DFT results

According to r2SCAN meta-GGA, Sc<sub>3</sub>Hf<sub>4</sub>ZrN<sub>8</sub> [#166] has a ρ × λ (worst axis) of 10.8 ×10⁻¹⁶ Ω m².
According to r2SCAN meta-GGA, Ca<sub>4</sub>Cu<sub>2</sub>Ag<sub>5</sub> [#10] has a ρ × λ (worst axis) of 19.8 ×10⁻¹⁶ Ω m².
According to r2SCAN meta-GGA, Y6Se3S2 [C2/m] has a ρ × λ (worst axis) of 38.0 ×10⁻¹⁶ Ω m².
At the r2SCAN meta-GGA level, Ti<sub>4</sub>Nb<sub>2</sub>Sn<sub>3</sub>C<sub>3</sub> [#15] shows a ρ × λ (worst axis) of 35.5 ×10⁻¹⁶ Ω m².
According to r2SCAN meta-GGA, CaPd<sub>3</sub>Zn<sub>2</sub> [#191] has a ρ × λ (worst axis) of 25.5 ×10⁻¹⁶ Ω m².
According to r2SCAN meta-GGA, SrIn<sub>2</sub>Al<sub>2</sub> [#139] has a ρ × λ (worst axis) of 62.2 ×10⁻¹⁶ Ω m².
At the r2SCAN meta-GGA level, PdAu<sub>6</sub>In [#187] shows a ρ × λ (worst axis) of 11.7 ×10⁻¹⁶ Ω m².
At the r2SCAN meta-GGA level, monoclinic Ni8CuB2 [C2/m, monoclinic] shows a ρ × λ (worst axis) of 12.5 ×10⁻¹⁶ Ω m² and a current spin polarization of 25 %.
According to r2SCAN+rVV10, BaAg<sub>2</sub>BiS<sub>4</sub> [#121] has a ρ × λ (worst axis) of 458 ×10⁻¹⁶ Ω m².
According to r2SCAN+rVV10, Mn2CrSe6 [C2/m] has a ρ × λ (worst axis) of 89.4 ×10⁻¹⁶ Ω m² and a current spin polarization of 27 %.
At the r2SCAN meta-GGA level, Y<sub>7</sub>Au<sub>2</sub>S<sub>2</sub> [#44] shows a ρ × λ (worst axis) of 103 ×10⁻¹⁶ Ω m² and a current spin polarization of 16 %.
According to r2SCAN meta-GGA, BaCaRh<sub>2</sub>In<sub>4</sub> [#38] has a ρ × λ (worst axis) of 30.9 ×10⁻¹⁶ Ω m².
According to r2SCAN meta-GGA, Ce<sub>2</sub>Co<sub>15</sub>Ga<sub>2</sub> [#166] has a ρ × λ (worst axis) of 20.8 ×10⁻¹⁶ Ω m² and a current spin polarization of 65 %.
At the r2SCAN meta-GGA level, NbCoP<sub>2</sub> [#62] shows a ρ × λ (worst axis) of 32.0 ×10⁻¹⁶ Ω m².
At the r2SCAN meta-GGA level, YNi<sub>4</sub>Sn [#65] shows a ρ × λ (worst axis) of 12.1 ×10⁻¹⁶ Ω m².
At the r2SCAN meta-GGA level, Rh2NiSb [I4/mmm] shows a ρ × λ (worst axis) of 19.3 ×10⁻¹⁶ Ω m².
At the r2SCAN meta-GGA level, TiTa5Nb4 [C2/m] shows a ρ × λ (worst axis) of 7.45 ×10⁻¹⁶ Ω m².
At the r2SCAN meta-GGA level, Y<sub>2</sub>Cu<sub>2</sub>SnGe [#156] shows a ρ × λ (worst axis) of 152 ×10⁻¹⁶ Ω m².
At the r2SCAN meta-GGA level, MgTiPt [#164] shows a ρ × λ (worst axis) of 28.9 ×10⁻¹⁶ Ω m².
According to r2SCAN meta-GGA, YAg2SnS4 [I-4m2] has a ρ × λ (worst axis) of 118 ×10⁻¹⁶ Ω m².
According to r2SCAN meta-GGA, ThNi [#62] has a ρ × λ (worst axis) of 26.0 ×10⁻¹⁶ Ω m² and a current spin polarization of -13 %.
At the r2SCAN meta-GGA level, Cu2AsS4 [I-42m] shows a ρ × λ (worst axis) of 25.2 ×10⁻¹⁶ Ω m² and a current spin polarization of -41 %.
At the r2SCAN meta-GGA level, Sc<sub>8</sub>PTe<sub>3</sub>Se<sub>3</sub> [#166] shows a ρ × λ (worst axis) of 80.7 ×10⁻¹⁶ Ω m².
According to r2SCAN meta-GGA, Cr<sub>2</sub>PtN [#59] has a ρ × λ (worst axis) of 543 ×10⁻¹⁶ Ω m².
At the r2SCAN meta-GGA level, Sr<sub>6</sub>Zn<sub>5</sub>Ga [#65] shows a ρ × λ (worst axis) of 20.5 ×10⁻¹⁶ Ω m².
At the r2SCAN meta-GGA level, Zr<sub>2</sub>TiPd<sub>3</sub> [#74] shows a ρ × λ (worst axis) of 24.4 ×10⁻¹⁶ Ω m².
At the r2SCAN meta-GGA level, Ba<sub>8</sub>IrPdPt<sub>2</sub> [#65] shows a ρ × λ (worst axis) of 62.2 ×10⁻¹⁶ Ω m².
At the r2SCAN meta-GGA level, Ca<sub>4</sub>PdPt [#123] shows a ρ × λ (worst axis) of 39.1 ×10⁻¹⁶ Ω m².
At the r2SCAN meta-GGA level, La3Ge4 [Cmcm] shows a ρ × λ (worst axis) of 66.2 ×10⁻¹⁶ Ω m².
At the r2SCAN meta-GGA level, BaIr2 [P6/mmm] shows a ρ × λ (worst axis) of 145 ×10⁻¹⁶ Ω m².
According to r2SCAN+rVV10, Bi<sub>2</sub>AsSe [#166] has a ρ × λ (worst axis) of 14.0 ×10⁻¹⁶ Ω m².
At the r2SCAN meta-GGA level, Sc<sub>2</sub>Pt<sub>4</sub>Ga<sub>3</sub> [#12] shows a ρ × λ (worst axis) of 31.4 ×10⁻¹⁶ Ω m².